Computed values

Lu₃PBi₂ (P-3m1), constrained to the Y₃PBi₂ lattice
functional: PBEsol
calculated VBM–CBM gap: 0.00 eV

TiGeO₄ (P-4m2), constrained to the HfGeO₄ lattice
functional: SCAN
calculated VBM–CBM gap: 1.82 eV

BaSrCo₄C₄ (barium strontium cobalt carbide) (I422), constrained to the SrCaCo₄C₄ lattice
functional: HSE06
calculated VBM–CBM gap: 0.00 eV

ZrSnSSe3 (Cm), +1.6% biaxial strain in the (100) plane, other dimensions held
functional: rVV10
calculated VBM–CBM gap: 0.00 eV

In2GaAlO6 (Cm)
functional: PBE0@PBE
calculated VBM–CBM gap: 4.08 eV

CH3F2NOS (P-1), at 0.5 GPa
functional: r²SCAN+D4
calculated VBM–CBM gap: 5.68 eV

C₄H₁₆Cl₆N₂Pt (Immm), ε = -2.4% along [100], all other strain components zero
functional: HSE06+D3(BJ)
calculated VBM–CBM gap: 3.51 eV

CaPdCl₄ (calcium palladium chloride) (I4/mcm), constrained to the CaCuCl₄ lattice
functional: PBEsol
calculated VBM–CBM gap: 0.64 eV